First-principles data

When Pb2GeSi5 (P3m1) is calculated with PBEsol (remark: metallic, and in good metals electrons carry most of the heat; the lattice part leaves out scattering by electrons, so may be too high), the minimum optical phonon frequency ω_min at the Γ point (imaginary modes negative) is 29.74 cm⁻¹, the directionally averaged lattice thermal conductivity κL at room temperature is 11.14 W/(m K), the lattice thermal conductivity κ⊥ (normal to c) at room temperature is 14.13 W/(m K), the phonon thermal conductivity along the c-axis at room temperature is 5.158 W/(m K) and the average lattice thermal conductivity of the isotopically pure crystal at room temperature is 11.62 W/(m K).